Calculations on the band of the Si-O stretch of OH bonded to Si (the lower in wavenumber of 2 such; one mode per cell) at the reacting site after the step O-H* + SiMe3(NMe2) → O-SiMe3* + HNMe2 on α-quartz SiO2(0001) with 9.7 geminal silanols per nm² (1.4 nm² cell) with rev-vdW-DF2 (remark: such values missed their lab check in r2SCAN+rVV10; the product may have lower forms; less sure, as it couples to atoms that were held) yield a vibrational frequency in the harmonic approximation of 926 cm-1.